Computed values

Calculations on corundum (Al$_2$O$_3$) with DFT-r2SCAN yield a ΔH$_f$ of -3.33 eV atom⁻¹. As measured, Al2O3 (R-3c) has a formation enthalpy of -1669.8 kJ/mol (α, 298 K).
Calculations on ScNbGe in P4/nmm with DFT-r2SCAN yield a magnetic moment per atom of 0.21 μ_B/atom.
With r2SCAN+U, we obtain for Ba$_2$CrOsO$_6$ in P$\bar{3}$m1 a volume of 14.4 Å^3/atom.
Calculations on Ca$_2$Hf$_3$Ta$_2$O$_{13}$ in P1 with DFT-HSE06 yield a calculated electronic band gap of 5.32 eV.